r²SCAN predicts that Ti₄VGe₃ (space group I4/mcm) (+2.4% axial strain in the [110] direction) has a strain averaged over the two transverse directions of -0.474 %.
WC gives PbGe₃SSe₃ (space group Cm) (uniaxial [010] strain of -2.25%, laterally clamped) a computed VBM–CBM gap of 0.15 eV.
r²SCAN predicts that HfV₆P₄ (space group P-6m2) has a bulk modulus B0 of 204 GPa.
GFN1-xTB (tight binding) gives WNb₂S₆ (space group P-6m2) (remark: doubtful: it relaxed to a cell whose proportions differ from the given one's by over 8%) a mean atomic volume of 16.7 Å^3/atom.
GGA-PBEsol predicts that Ti₂Pd₂GeSi (space group Pmc2₁) (remark: without LO-TO splitting) has a maximum zone-center phonon frequency (no LO-TO splitting) of 403 1/cm.
GGA-PBEsol predicts that PdPtBi2O8 (space group P2/m) has an average distance from the Pd site to its 6 nearest neighbors of 2.036 Å.
SCAN+rVV10 gives Nb₄CrFeB₄ (space group P4/m) a magnetization M of 0.18 μ_B/atom.
mBEEF predicts that Mg₃HgSe₄ (space group Pmm2) (fixed Cd₃HgSe₄ cell) has a computed lowest direct bandgap of 1.657 eV.